First-principles data

cubic C [Fd$\bar{3}$m, No. 227], substitutional Ir (Ir$_{C}$) by DD-RSH-CAM → closest iridium–carbon distance, charge state +1 1.82 angstrom, Ir displacement from the ideal lattice site, charge state +1 0.02 angstrom, closest iridium–carbon distance, charge state 0 1.83 angstrom, Ir displacement from the ideal lattice site, charge state 0 0.10 angstrom, closest iridium–carbon distance, charge state -1 1.82 angstrom, Ir displacement from the ideal lattice site, charge state -1 0.25 angstrom
3C-SiC [F-43m], Ir on Si's site by r2SCAN → closest iridium–carbon distance, charge state +1 1.99 angstrom, Ir displacement from the ideal lattice site, charge state +1 0.01 angstrom, closest iridium–carbon distance, charge state 0 2.01 angstrom, Ir displacement from the ideal lattice site, charge state 0 0.01 angstrom